Computed values

Y on Hf's site in a stack of monoclinic HfO2(010) between TiN(001) electrodes, 2.8 Å from the electrode's outer plane at interface 1, at a site bonded to 7 O, 9.4×10¹³ per cm²; HSE06 (remark: one site in one model; only its sign was checked against measurements); electron barrier shift (positive for an increase in effective work function) 0.28 eV